First-principles data

Q: What does hybrid DFT (HSE06) give for LaInCu2O4 (space group P-3m1) (on the lattice of LaYCu2O4)?
A: The calculated direct band gap is 2.079 eV.

In the lab, Al2Te3 (hexagonal, P63mc) shows a band gap of 2.3 eV.
Q: What does DD-RSH-CAM give for Al2Te3 (space group P3m1)?
A: The calculated direct band gap is 1.655 eV.

Task: estimate the HSE12s result for Ag₂ScF₅ (space group Immm, orthorhombic).
Answer: calculated direct band gap 4.009 eV

Q: What does hybrid DFT (HSE06) give for K₂CdSnS₄ (space group I4̄, tetragonal) (at 1 GPa)?
A: The calculated direct band gap is 2.805 eV.

Task: estimate the HSE06+D3(BJ) result for HfTiS₄ (space group P3̄m1, trigonal) (under biaxial strain of +2.4% in the (0001) plane).
Answer: calculated direct band gap 1.158 eV

Task: estimate the hybrid DFT (HSE06) result for YAlN2 (space group P3m1) (-1.5% biaxial strain in the (10-10) plane, other dimensions held).
Answer: calculated direct band gap 3.724 eV

Q: What does optB88-vdW give for CsSrH₂F (space group P4/mmm, tetragonal)?
A: The calculated direct band gap is 2.792 eV.

Q: What does hybrid DFT (HSE06) give for SiSe₂ (space group I4̄2d, tetragonal) (under biaxial strain of +1.2% in the (001) plane)?
A: The calculated direct band gap is 3.566 eV.

Q: What does HSE03 give for KCuSe (space group Cmcm, orthorhombic)?
A: The calculated direct band gap is 2.740 eV.

Q: What does DD-PBE0 give for ZnAl₂O₄ spinel (uniaxial [111] strain of -2.25%)?
A: The calculated direct band gap is 7.321 eV.

Q: What does PBEsol0+SOC give for CdZn₃GeO₆ (space group R3m, rhombohedral)?
A: The calculated direct band gap is 2.103 eV.

Task: estimate the DSH result for Ba3Sb2O8 (space group R-3m) (+2.4% biaxial strain in the (0001) plane).
Answer: calculated direct band gap 6.418 eV

Task: estimate the PBEsol0 result for ScGaN2 (space group P-3m1).
Answer: calculated direct band gap 2.706 eV

Q: What does hybrid DFT (HSE06) give for InGa₂P₃ (space group I4̄m2, tetragonal) (+3% biaxial (001) strain at constant perpendicular cell length)?
A: The calculated direct band gap is 1.643 eV.

Q: What does hybrid DFT (HSE06) give for AuGaSe₂ (space group P4₂/m, tetragonal)?
A: The calculated direct band gap is 3.797 eV.

Experiment gives ZnTiO3 (R-3) a band gap of 3.1 eV.
Task: estimate the r2SCAN+D3(BJ)-ATM result for LiNbO3-type ZnTiO₃ (space group R3c, rhombohedral).
Answer: calculated direct band gap 3.329 eV

Q: What does rSCAN give for LuCuSSe (space group P3m1, trigonal)?
A: The calculated direct band gap is 2.029 eV.

Q: What does HSE06+D3 give for TiSb₂O₆F₂ (space group P3̄, trigonal)?
A: The calculated direct band gap is 4.636 eV.

Q: What does hybrid DFT (HSE06) give for SbGa₃N₃As (space group Cm, monoclinic)?
A: The calculated direct band gap is 0.798 eV.

Task: estimate the r2SCAN+SOC result for Zn₃HgW₂O₈ (space group P1, triclinic) (uniaxial [001] strain of -1.2%).
Answer: calculated direct band gap 1.452 eV

Task: estimate the PBEsol0+SOC result for CdZn₃SiO₆ (space group R3m, rhombohedral).
Answer: calculated direct band gap 2.584 eV

Task: estimate the hybrid DFT (HSE06) result for Rb₂NaLuF₆ (space group I4/m, tetragonal).
Answer: calculated direct band gap 8.668 eV

Q: What does hybrid DFT (HSE06) give for K2ZrCl2I4 (space group C2/m)?
A: The calculated direct band gap is 2.764 eV and the hole eff. mass (directional harmonic avg.) is 1.060 m_0.

Task: estimate the HSE12s result for Cs₃KAg₄O₄ (space group P1, triclinic).
Answer: calculated direct band gap 2.675 eV